Formula & Space group & System & Functional & Remark & Result \\
\hline
HfNb2WO10 & P4 & at 10 GPa & HSE06 & - & theoretical direct gap E$_{g}$,dir 3.324 eV; median optical transition energy E$_{med}$ 9.170 eV \\
HoAs2O4I & P4/mmm & - & PBEsol+SOC & - & magnetic moment per atom 0.5 μB per atom \\
Co5NiSi6 & C2/m & - & PBEsol & - & mean density of states in a window of roughly ±0.4 eV centred on E$_{F}$ 0.673 states/eV per atom; spin polarisation in the vicinity of the Fermi level -14.47 %; largest atomic spin magnetic moment 0.368 μB \\
MgAgZn$_{2}$Te$_{4}$ & Ama2 & - & r²SCAN & - & formation energy -0.5 eV per atom \\
NaLaTi$_{2}$O$_{6}$ & P4/mmm & - & r2SCAN+rVV10 & - & theoretical band gap E$_{g}$ 2.4 eV \\
MnFe$_{3}$ & P$\bar{6}$m2 & - & PBEsol & - & mean density of states in a window of roughly ±0.2 eV centred on E$_{F}$ 1.206 states/eV per atom; mean Fermi velocity ⟨v$_{F}$⟩ 3.189 10⁵ m/s \\
Nb2Co3Zn2 & R-3m & spins ferromagnetic & HSE06 & - & mean density of states in a window of roughly ±0.4 eV centred on E$_{F}$ 0.370 states/eV per atom; spin polarisation in the vicinity of the Fermi level 5.26 %; largest atomic spin magnetic moment 1.789 μB \\
SbSeBr & P3m1 & - & RPA@r2SCAN & - & formation energy -0.5 eV per atom \\
C$_{4}$H$_{20}$B$_{4}$F$_{2}$N$_{2}$O$_{6}$ & P$\bar{1}$ & at 3 GPa & r2SCAN+D3(BJ) & - & mean atomic volume 7 Å3/atom \\
CaWO$_{4}$ & P2/c & - & HSE06 & - & theoretical direct gap E$_{g}$,dir 5.238 eV \\
Cu2CdGeSe2Te2 & Fmm2 & -2.4% uniaxial strain along [100] & PBEsol & - & theoretical band gap E$_{g}$ 0.0 eV \\
CdLa$_{2}$MnO$_{6}$ & R$\bar{3}$ & - & PBEsol & - & mean atomic volume 13 Å3/atom \\
Fe$_{4}$Pt$_{4}$Ni & I4/mmm & - & PBEsol+DMFT & - & largest long-lived d-shell local moment in the paramagnetic state 2.448 μB; largest instantaneous d-shell magnetic moment 2.737 μB \\
Cu4Ni2SiGeO10 & Cm & +2.25% uniaxial strain along [001] & OFR2 & - & mean density of states in a window of roughly ±0.4 eV centred on E$_{F}$ 0.307 states/eV per atom; spin polarisation in the vicinity of the Fermi level 6.45 %; largest atomic spin magnetic moment 1.595 μB \\
Pt7Co & I4/mmm & - & MACE-MPA-0 (machine-learned potential) & not the ground state & incompressibility 251 GPa \\
C2H2N2S2 & Pbca & at 4.5 GPa & rVV10 & - & lowest ω$_{opt}$(Γ) (< 0 if imaginary) 44.69 cm-1 \\
Ga$_{2}$Al$_{4}$P$_{3}$As$_{3}$ & P3m1 & - & r²SCAN & - & lowest ω$_{opt}$(Γ) (< 0 if imaginary) 49.83 cm-1 \\
Bi1 I6 In1 Na2 & R3, rhombohedral & - & r²SCAN & - & theoretical direct gap E$_{g}$,dir 1.831 eV \\
Fe3PtSi4 & R3 & - & HSE06 & - & mean atomic volume 12 Å3/atom \\
Na$_{3}$LiAl$_{4}$C$_{4}$ & P$\bar{6}$m2 & - & PBEsol & - & mean density of states in a window of roughly ±0.4 eV centred on E$_{F}$ 0.095 states/eV per atom \\
Sn$_{4}$Zr$_{4}$CN & C2/m & - & PBEsol & - & lowest ω$_{opt}$(Γ) (< 0 if imaginary) 19.10 cm-1 \\
RhBiS & P2$_{1}$3 & at 3 GPa & PBEsol+DMFT & - & largest long-lived d-shell local moment in the paramagnetic state 0.000 μB; largest instantaneous d-shell magnetic moment 1.168 μB \\
Ta5Sn & Cmmm & - & SOGGA & - & mean atomic volume 18 Å3/atom \\
Y$_{3}$CoScS$_{7}$ & P6$_{3}$ & - & SevenNet-0 (machine-learned potential) & - & formation energy -1.6 eV per atom \\